Simulation summary

vapor-phase conversion of Pt(CH₃)₂(CO) into PtH(CH₃)₂Br(CO) via HBr oxidative addition by ωB97X-D3(BJ) → q(Pt) (Hirshfeld, reactant 1) 0.26 e, Br–H bond length (reacting bond, second reactant) 1.42 Å, Mayer bond index for the Br-H bond that reacts in the second reactant 0.99, net atomic charge of Br in the second reactant from Hirshfeld analysis -0.10 e